Simulation summary

According to DFT-r2SCAN, the bcc-Mo asymmetric 52.2° Σ75 (3 -4 0)/(2 -11 10) grain boundary with Cl impurities (lowest-energy configuration found, 1.34 solute atoms/nm²) (remark: the solute changed the boundary's structure; a lower structure may exist) has a d_min(Cl-Mo) of 2.35 Å, a mean net atomic charge of the Cl solutes from Bader analysis of -0.77 e and a mean atomic volume of the Cl solutes from Voronoi tessellation of 17.4 Å3.